DFT results

Mg3P2 (trimagnesium diphosphide) (Pn-3m, No. 224) by LDA+SOC => calculated largest gap near E_F 0.986 eV, calculated E_gap (HOMO-LUMO) 0.986 eV; vs lab value: Mg3P2 (Ia-3): band gap 1.6 eV (approximate value)
F8 Mg3 Zn1 (Pmmm, No. 47), point defect Zn_Mg× (site 2 of 3), 36-atom host supercell by DFT-PBE => calculated largest gap near E_F 5.171 eV, calculated E_gap (HOMO-LUMO) 5.171 eV